Calculated properties

1. otherwise hydrogen-covered silicon (111) face, gain peak (mostly the symmetric B-H stretch of BH2 bonded to Si) in the infrared difference spectrum (after less before, reacting groups only, field normal to the surface, 20 cm-1 line width) of the step BH3(g) → BH2* + H* (at two neighbouring top atoms (bare Si and bare Si)), 1.2 nm² cell: r2SCAN+rVV10 (remark: the product may have lower forms) harm. freq. 2560 cm^-1
2. reaction HCOOH* → HCO* + OH* on Ru(10-15) precovered with 2.4 Me-amd per nm², 1.69 nm² cell, Me-amd: N,N'-dimethylacetamidinate: rev-vdW-DF2 C-O bond length in the transition state (breaking bond) 2.04 Å, imaginary frequency of the transition state (magnitude, rigid slab) 206 cm^-1, transition-state net Bader charge of the adsorbate -0.86 e, ΔE$_{ZPE}$‡ for the forward reaction -0.06 eV
3. hydroxylated α-cristobalite SiO$_{2}$(101) with 4.9 single silanols per nm², reaction O-VOCl2* + H2O → O-VCl2(OH)2* (addition across a double bond; following O-H* + VOCl3 → O-VOCl2* + HCl; the grafted V is bonded to one O of the surface), 1.63 nm² cell: transition-state theory on HSE06-D3(BJ)//r2SCAN+rVV10 (remark: not checked against measurements) log10(rate/s⁻¹) per free site from the gas at 1 Torr, 100 °C -6.2, log10(rate/s⁻¹) per free site from the gas at 1 Torr, 200 °C -4.8, log10(rate/s⁻¹) per free site from the gas at 1 Torr, 300 °C -3.9, log10(rate/s⁻¹) per free site from the gas at 1 Torr, 400 °C -3.2, log10 of the rate constant in s⁻¹ from the adsorbed state at 100 °C -4.3, log10 of the rate constant in s⁻¹ from the adsorbed state at 200 °C -1.1
4. substitutional gold on an tungsten site in a-W$_{50}$Si$_{20}$N$_{30}$, mean over sites: RPBE on r2SCAN geometries (remark: not checked against measurements; a learned potential made the glass; only 2 sites gave a value; sites were chosen for an easy hop of the host's atom) E$_{m}$ (hop into adjacent W vacancy) 0.42 eV
5. dititanium nitride in P4$_{2}$/mnm, no. 136, Y diffusing by the vacancy mechanism, on Ti's site, paired with a vacancy of Ti: r2SCAN meta-GGA local magnetic moment on Y in the most stable configuration 0 Bohr magnetons, defect-induced volume change upon relaxation, lowest-energy state 7.2 Å³, nearest yttrium-nitrogen separation in the lowest-energy state 2.19 Å
6. perovskite GdScO3, (110) film at -2% biaxial strain, space group Pnma, pseudocubic axes a ≤ b, single domain at 0 K and fixed strain: r2SCAN+rVV10 with PBEsol's Born charges and ε∞ (remark: not checked against measurements) minimum principal static relative permittivity 21.8, intermediate principal value of the static permittivity tensor 25.4, maximum static dielectric eigenvalue ε$_{max}$ 25.9
7. clean m-HfO$_{2}$(001), N atom (bonded to 2 C and Hf, and to Hf of the surface; N-C 1.47 to 1.48 Å, N-Hf 2.52 Å, N-surface Hf 2.18 Å) of intact adsorbed HfCp(NMe2)3, coverage 0.95 per nm²: r2SCAN ΔSCF on r2SCAN+rVV10 geometries (remark: its lab check passed, but had no case like this; the surface is metastable, as it has a lower form; partly dissociated, with a bond stretched by over 18%; a bond of the surface opens) N 1s binding energy (referenced to the vacuum level of the adsorbate-free surface, calibrated to one measured line) 403.59 eV
8. gas-phase reaction between Hf(CH$_{3}$O)$_{4}$ and atomic Cl yielding Hf(CH$_{3}$O)$_{3}$(HCHO) and HCl by abstraction: PW6B95-D3(BJ)//ωB97X-D3(BJ) (remark: the same calculation in ωB97M-V missed its lab check on transition metals' reaction enthalpies) reaction enthalpy ΔH$_{r}$ (298 K) -41.2 kJ mol⁻¹
9. H-covered Ge(001)-2×1, neutral Al atom on Ge's site, 1.28 nm² cell: r2SCAN+rVV10 average bond length between Al in the outermost atomic layer and its host neighbors 2.53 Å, mean Al–host bond length d$_{avg}$ at a site in the second atomic layer 2.48 Å, average Al bond length to host neighbours, layer 3 (between dimer rows) 2.48 Å, mean bond length of Al to its host neighbors in the third layer below a dimer row 2.45 Å, average Al–host bond length, fourth atomic layer, between dimer rows 2.47 Å, ⟨d(Al–host)⟩, layer 4, under a dimer row 2.43 Å
10. hydroxylated hexagonal La$_{2}$O$_{3}$(0001) surface at a coverage of 10.0 OH nm⁻², Zr atom (in Cl3Zr; bonded to 3 Cl, and to 3 O of the surface) of the adsorbed product of the step O-H* + ZrCl4 → O-ZrCl3* + HCl, coverage 0.83 per nm²: PBEsol ΔSCF on r2SCAN+rVV10 geometries (remark: not checked against measurements; one of several forms of this termination; the surface is metastable, as it has a lower form; the product may have lower forms; a little less sure, as it converged slowly; less sure for a transition metal in a compound) shift in Zr 3d5/2 core ionisation energy relative to zirconium attached to 4 Cl in ZrCl$_{4}$ gas -3.87 eV
11. pre-reactive complex for gas-phase ligand exchange between Ga(C$_{2}$H$_{5}$)F$_{2}$ and Zn(C$_{2}$H$_{5}$)$_{2}$ to form Ga(C$_{2}$H$_{5}$)$_{2}$F and Zn(C$_{2}$H$_{5}$)F, singlet: PW6B95-D3(BJ)//ωB97X-D3(BJ) (remark: not checked against measurements) relative enthalpy ΔH at 298 K (isolated reactants taken as zero) -44.9 kJ mol⁻¹
12. molybdenum phosphide in P$\bar{6}$m2, no. 187, $\mathrm{O_{i}}$, most stable site, O next to 3 Mo and 6 P: r2SCAN meta-GGA Bader charge on O -1.13 e, QTAIM atomic basin volume of O 8.2 Å³
13. aqueous conversion of [Fe(NH3)4(H2O)2]³⁺ (octahedral, sextet) to [Fe(NH3)4(H2O)2]³⁺ (octahedral, doublet): ωB97M-V/SMD//B3LYP-D4 with 12 explicit outer waters and a learned potential's vibrations (remark: not checked against measurements; unsure by about 10 kJ/mol) standard free energy change ΔG° at 25 °C 9.0 kJ mol⁻¹
14. an Al vacancy near the interface of pseudomorphic Al0.25Ga0.75N on GaN(0001), 4.2 Å into the Al0.25Ga0.75N from interface 1, the Ga face, (0001), of GaN against Al0.25Ga0.75N, at a site bonded to 4 N: HSE06 hybrid DFT (remark: one site in one model; this method missed its lab check; includes rebonding) position of the vertical -2 → -3 level above the top of the valence band of GaN 2.91 eV, reorganisation energy released in charge state -3 after vertical charge transition from -2 0.79 eV, position of the vertical -3 → -2 level above the top of the valence band of GaN 1.54 eV, reorganisation energy released in charge state -2 after vertical charge transition from -3 0.59 eV, total mass-weighted displacement, -2/-3 2.9 amu^½ Å
15. CH$_{3}$ adsorbate on the Al termination of RuAl(100) with an existing PF$_{3}$ adlayer (1.9 PF$_{3}$ nm⁻²), 1.07 nm² cell: optB88-vdW//rev-vdW-DF2 (remark: the same calculation in rev-vdW-DF2 missed its lab check on clean surfaces) E$_{ads}$ (negative if bound) -2.23 eV, ΔΔE_ads vs. clean surface (positive = weaker binding) 0.15 eV
16. bare tetragonal SrTiO3(001), TiO2-ended, recoil ejection of Sr from the surface, kick along the outward normal to the Sr atom, which has 12 Sr-O bonds to the surface and lies 1.85 Å below the highest atom, 1.21 nm² cell at 0 K: RPBE on r2SCAN geometries (remark: not checked against measurements) unrelaxed binding energy of Sr (cost of removal as a neutral atom, all atoms fixed) 8.59 eV
17. fluorinated α-Al$_{2}$O$_{3}$(0001) with 10.2 F/nm², reaction Al* + 3 F* + CH3SH(g) → Al vacancy + AlF2(SCH3)(g) + HF(g) at a top Al atom (originally bonded to 3 F and 3 O), in a rebuilt form of the surface, 1.37 nm² cell: rev-vdW-DF2//r2SCAN+rVV10 (remark: r2SCAN+rVV10 missed its lab check on which materials etch; the surface has many rebuilt forms, and lower ones may exist) overall reaction energy, normalised to the number of atoms removed 4.78 eV
18. bare W(110), Si atom (in SiH2; bonded to 2 H, and to 3 W of the surface) of reacted SiH3Cl (split into SiH3 (on W) and Cl (on W)), coverage 0.88 per nm²: r2SCAN ΔSCF on r2SCAN+rVV10 geometries (remark: its lab check passed, but had no case like this; other products may be lower) Si 2p3/2 core-level binding energy relative to E$_{F}$ (calibrated against one experimental peak) 99.77 eV
19. amorphous In-Zn oxide (In:Zn = 2:1), O atom (bonded to 3 In at 2.04 to 2.09 Å) (the lower in coupling of 2 such), defect-free, quenched sample 3: HSE06 on r2SCAN geometries (remark: such values missed their lab check; a learned potential made the glass) oxygen-17 quadrupolar coupling C_Q 5.34 MHz
20. beta-Ga2O3 in C2/m, S on O's site next to S on O's site, charge +1, spin 1/2, on the O site with 3 Ga at a mean 1.91 Å and the O site with 3 Ga at a mean 1.91 Å, about Ci symmetry, nucleus: Ga with 5 O at 1.93 to 2.09 Å and 1 S at 2.36 Å, 2.36 Å from the atom with the most spin, mean of 2 alike: PBEsol on HSE06 geometries (remark: this charge is never the stable one) ⁶⁹Ga quadrupolar coupling constant C$_{Q}$ 6.90 MHz, atomic spin population (Voronoi partitioning) 0.050 electrons
21. hydroxylated monoclinic ZrO$_{2}$($\bar{1}$11) (bridging OH density 4.5 nm⁻²), band of the Zr-O stretch of OH bonded to Zr (one mode per cell) at the reacting site after the step O-HfCl3* + H2O → O-HfCl2(OH)* + HCl (earlier: HfCl4 binds at O-H and loses Cl as HCl), 1.3 nm² cell: DFT (PBEsol) (remark: such values missed their lab check in r2SCAN+rVV10; the product may have lower forms; less sure, as it couples to atoms that were held) harm. freq. 518 cm^-1
22. Ba/W co-doped tetragonal HfO$_{2}$ (P42/nmc) with 6.25% Ba and 6.25% W on the cation sites, stress-free, one quasi-random Hf28Ba2W2O64 cell: r2SCAN meta-GGA (remark: not checked against measurements; the tetragonal cell is distorted, and is tetragonal only on average) average high-frequency dielectric constant ε$_{∞}$ 4.76
23. Al$_{2}$O$_{3}$/In$_{0.5}$Ga$_{0.5}$As(001) stack (As-terminated substrate), As dangling bond (backed by one As, one Ga and one In) with added F (charge -2; at the interface; nearest its centre are As at 1.4 Å, F at 1.4 Å and O at 2.7 Å) in a stack: PBEsol on HSE06 geometries (remark: atoms' shifts narrowly missed their lab check; one small model of the interface; the alloy is an ordered stand-in; the passivant doesn't stay bonded at the defect; the defect has rebonded away from its first site) initial-state As 3d binding energy shift due to the defect, for a single atom 1.4 Å from the defect centre -1.01 eV, initial-state O 1s binding energy shift due to the defect, for a single atom 2.7 Å from the defect centre -1.05 eV, initial-state Al 2p binding energy shift due to the defect, for a single atom 2.7 Å from the defect centre -1.12 eV, initial-state In 3d binding energy shift due to the defect, for a single atom 2.8 Å from the defect centre -0.48 eV, initial-state O 1s binding energy shift due to the defect, for a single atom 2.9 Å from the defect centre -0.42 eV, initial-state Al 2p binding energy shift due to the defect, for a single atom 3.2 Å from the defect centre -0.51 eV
24. pristine Rh(111), ordered monolayer of the phosphonic acid C6H7O3P (R-PO(OH)2 → RPO3* + H2, R = phenyl): rev-vdW-DF2 (remark: not checked against measurements; a small difference, which magnifies errors) incremental reaction energy per added molecule (3.22 → 4.02 nm⁻², negative if exothermic) -1.5 eV, incremental reaction energy per added molecule (4.02 → 4.60 nm⁻², negative if exothermic) -0.7 eV